When orthorhombic Ag2GeHgS2Se2 (#42) is calculated with PBEsol, the lowest optical phonon at the zone centre (negative if imaginary) is 16.27 cm⁻¹.

We ran CHGNet 0.3.0 (machine-learned potential) on tetragonal MgRhTi2 (#99) (at p = 6 GPa) (remark: doubtful: it relaxed to a cell whose proportions differ from the given one's by over 8%) and found that its lowest optical phonon at the zone centre (negative if imaginary) is 108.3 cm⁻¹.